We ran HSE06-D3(BJ) on r2SCAN+rVV10 geometries on one H<sub>2</sub>S molecule on H-terminated porous monolayer h-BN (free-standing, ten-atom two-fused-ring pore, 8 rim atoms with one H each) (at the saddle point for crossing the sheet, with one of the relaxed defect's two inequivalent sides defined as upper) and found that its theoretical occupied–unoccupied gap at the Brillouin-zone centre (94-atom periodic sheet) is 5.47 eV.
We ran HSE06-D3(BJ) on r2SCAN+rVV10 geometries on one Si atom on free-standing monolayer 1H-WS2 with two S vacancies, one in each face and as close as they can be (at the transition state for passing through) (remark: bonds of the sheet break open) and found that its theoretical occupied–unoccupied gap at the Brillouin-zone centre (79-atom periodic sheet) is 0.99 eV.